At the PBEsol on HSE06 geometries level, a vacancy of In in bixbyite In2O3 in Ia-3 (charge -2, spin 1/2, on the In site with 6 O at a mean 2.19 Å, about C1 symmetry, nucleus: In with 6 O at 2.11 to 2.24 Å, 2.23 Å from the atom with the most spin) (remark: this charge is never the stable one; the isotropic part lacks core polarization) shows an isotropic ¹¹⁵In hyperfine coupling a of -124 MHz and an axial ¹¹⁵In hyperfine coupling b (A∥ = a + 2b) of 0.72 MHz. According to PBEsol on HSE06 geometries, the Zn vacancy next to Ga on the Zn site in IGZO in P2/m (Ga and Zn ordered in rows, charge 0, spin 1/2, about Cs symmetry, nucleus: In with 6 O at 2.12 to 2.22 Å, 2.22 Å from the atom with the most spin) (remark: this charge is never the stable one; the isotropic part lacks core polarization) has an isotropic ¹¹⁵In hyperfine coupling a of -121 MHz and an axial ¹¹⁵In hyperfine coupling b (A∥ = a + 2b) of 0.06 MHz.